1. an isolated pair of neutral B and Mn atoms, lowest electronic state found, classical scattering by the repulsive part of the potential, Mn striking B at rest, by laboratory energy: scalar-relativistic r2SCAN (remark: not checked against measurements) cross-section for nuclear stopping at an energy of 608 eV 294 eV Å², cross-section for nuclear stopping at an energy of 1825 eV 498 eV Å², cross-section for nuclear stopping at an energy of 6082 eV 716 eV Å², cross-section for nuclear stopping at an energy of 18246 eV 858 eV Å²
2. half-Heusler MgCuSb, r2SCAN-optimized geometry: PBEsol + Boltzmann transport with a constant mean free path (remark: the same calculation in r2SCAN missed its lab check) apparent carrier concentration from the magnitude of the mean Hall coefficient at 295 K 3.18 ×10²² cm⁻³, Hall mobility μH at 295 K per nanometer of mean free path 0.497 cm²/Vs
3. gaseous VO2, name: vanadium dioxide: r2SCAN-D4//ωB97X-D3(BJ) (remark: not checked against measurements) adiabatic electron affinity EA_ad 1.99 eV
4. gaseous HSCH2CH2SH⁺, doublet, cation of: 1,2-ethanedithiol: ωB97X-D3(BJ) zero-point energy EZP 2.106 eV
5. CuAu-ordered GaAlAs₂, Li_Al center, ordered alloy: r2SCAN with HSE06 band edges (remark: a further charge may be stable) max. stable charge state q 0.00 e, lowest value of q among the stable charge states -2 e
6. gas-phase reaction AsH2(OEt) → AsH2(OH) + C2H4: CCSD(T)//PBE0-D3(BJ) (remark: not checked against measurements) enthalpy of activation at 298 K (one step) 265.8 kJ mol⁻¹
7. amorphous indium zinc oxide with an atomic In:Zn ratio of 1:5, O atom (bonded to 1 In and 2 Zn; 3.93 Å from the defect) at interstitial H (charge +1; as a hydroxyl; nearest metals Zn at 2.4 Å, Zn at 2.5 Å, Zn at 2.5 Å, Zn at 2.6 Å and Zn at 2.7 Å): HSE06 on r2SCAN geometries (remark: such values missed their lab check; a learned potential made the glass; includes a lasting rearrangement of the glass; the sign means little, as η is near 1) nuclear quadrupole coupling constant C_Q of ¹⁷O -3.46 MHz
8. Ca-Sn co-doped wurtzite AlN with 8.33% Ca and 8.33% Sn on the cation sites, cell and ions relaxed to zero stress, single Al₄₀Ca₄Sn₄N₄₈ SQS cell: DFT-r2SCAN (remark: not checked against measurements) a 3.195 angstrom, lattice constant c 5.098 angstrom
9. non-crystalline InGaZnO₄, Ga atom (with a share of the trapped electrons; neighbours O at 1.88, 1.99, 2.09 and 2.11 Å; nearest metal Zn at 2.41 Å; 4.67 Å from the defect) at interstitial H (charge -1; as a hydroxyl; nearest metals Zn at 2.5 Å, Zn at 2.6 Å, In at 2.6 Å, In at 2.8 Å and Ga at 2.9 Å): DFT-r2SCAN (remark: not checked against measurements; a learned potential made the glass; metals trap two of the electrons, and in HSE06 such forms are almost never as stable as charge +1; includes a lasting rearrangement of the glass; without the cell's charged background, about 0.2 eV higher per unit of positive charge; with the core hole its sign may differ) Ga 1s BE shift (initial state only) vs. mean Ga BE of the defect-free film -0.12 eV, Ga 1s binding energy shift without final-state effects, relative to the same atom in the absence of the defect -0.01 eV
10. In-Ga-Zn oxide (amorphous, 1:2:1 metal atomic ratio), O atom (neighbours Ga at 1.94 Å (which has 5 O), Ga at 1.97 Å (4 O), Zn at 2.09 Å (3 O), In at 2.20 Å (5 O); 2.48 Å from the defect) at an O vacancy (charge +1; the missing O was bonded to 1 Ga and 3 Zn; nearest metals Zn at 1.8 Å, Zn at 1.8 Å, Zn at 2.1 Å, Ga at 2.7 Å and In at 3.5 Å): LAK on r2SCAN geometries (remark: not checked against measurements; a learned potential made the glass; it may ionize in a larger cell; this form is never the stable one in HSE06) oxygen-17 isotropic hyperfine coupling (HFC) -42.1 MHz, oxygen-17 principal hyperfine parameter A of smallest magnitude -36.9 MHz, ¹⁷O hyperfine principal value (intermediate in magnitude) -36.9 MHz, ¹⁷O hyperfine principal value (largest in magnitude) -52.7 MHz
11. clean Mo(110), reaction ZnEt2 → ZnEt* + Et* (ZnEt2 = diethylzinc), cell footprint 1.12 nm², gas pressure set to 10 Pa: transition-state theory on optB88-vdW//r2SCAN+rVV10 (remark: r2SCAN+rVV10 missed its lab check on sticking probabilities; the saddle may be that of another motion) base-10 logarithm of the unimolecular rate constant from the adsorbed state in s⁻¹ at 250 °C 12.5
12. the Σ9 (771)/(-5-57)[1-10] asymmetric tilt grain boundary in fcc Cu: RPBE (remark: not checked against measurements; a lower structure may exist; may depend on the cell's size) W_sep (work of separation) 1.90 J/m^2
13. wurtzite GaN with Sc on 25% of the cation sites, (0001) film at -2% biaxial strain, one quasi-random Ga36Sc12N48 cell, single domain: DFT (LDA) (remark: not checked against measurements) stiffness matrix element C11 322 GPa, stiffness matrix element C12 165 GPa, stiffness matrix element C13 135 GPa, stiffness matrix element C33 318 GPa, stiffness matrix element C44 70 GPa
14. In-Ga-Zn oxide (amorphous, 1:3:6 metal atomic ratio), O atom (bonded to 1 Ga and 2 Zn at 1.82 to 1.94 Å), quenched structure 4, no defects: DFT-r2SCAN (remark: such values missed their lab check; a learned potential made the glass) nuclear quadrupole coupling constant C_Q of ¹⁷O 4.67 MHz, EFG asymmetry parameter η 0.28
15. gas-phase ion-pair formation e⁻ + BMeEt → BMe⁺ + C2H5⁻ + e⁻: B2GP-PLYP-D3(BJ)//ωB97X-D3(BJ) (remark: not checked against measurements) 0 K thermochemical limit for the reaction 12.03 eV
16. an isolated pair of neutral C and Ge atoms, lowest electronic state found, relative to the separate atoms: scalar-relativistic Hartree-Fock (remark: not checked against measurements) pair potential V(r) at r = 0.4 Å 790.9 eV, pair potential V(r) at r = 0.45 Å 559.2 eV, pair potential V(r) at r = 0.5 Å 402.1 eV, pair potential V(r) at r = 0.6 Å 220.5 eV, pair potential V(r) at r = 0.7 Å 129.7 eV, pair potential V(r) at r = 0.8 Å 80.01 eV